Simulation summary

Crystal & Symmetry & Case & Theory & Result \\
\hline
trigonal Cd$_{6}$S$_{2}$SeTe$_{3}$ & P3m1, #156 & -1.6% biaxial strain in the (10-10) plane & DFT-r2SCAN & strain energy 3.753 meV/atom; mean in-plane normal stress in the tension-positive convention -1.102 GPa \\
tetragonal cadmium metaborate & I4/m, #87 & -1.2% uniaxial strain along [001] & MACE-MPA-0 (machine-learned potential) & strain energy 1.417 meV/atom; uniaxial normal stress (compression negative) -3.452 GPa \\
cubic AuLi$_{2}$Sb & F$\bar{4}$3m, #216 & +1.5% uniaxial strain along [110], other dimensions held & SevenNet-l3i5 (machine-learned potential) & strain energy 0.848 meV/atom; uniaxial normal stress (compression negative) 0.970 GPa \\
Cr3Si-type trimolybdenum silicide & - & +3% biaxial strain in the (001) plane, other dimensions held & DFT-PBEsol & strain energy 47.18 meV/atom; mean in-plane normal stress in the tension-positive convention 16.50 GPa \\